Task: estimate the DFT-r2SCAN result for the Hf-Cu-Zn compound HfCuZn2 (Cmcm, no. 63).
Answer: resistivity times mean free path along worst axis 17.4 ×10⁻¹⁶ Ω m²

Task: estimate the DFT-r2SCAN result for the Ag-Zn-Ga compound Ag4Zn5Ga (P4/mmm, no. 123).
Answer: resistivity times mean free path along worst axis 11.0 ×10⁻¹⁶ Ω m²

Task: estimate the DFT-r2SCAN result for the V-Ir-Pd compound V2IrPd3 (Pmm2, no. 25).
Answer: resistivity times mean free path along worst axis 24.5 ×10⁻¹⁶ Ω m²

Task: estimate the DFT-r2SCAN result for Sc2GaTe (scandium gallium telluride) (Cmcm, no. 63).
Answer: resistivity times mean free path along worst axis 48.5 ×10⁻¹⁶ Ω m²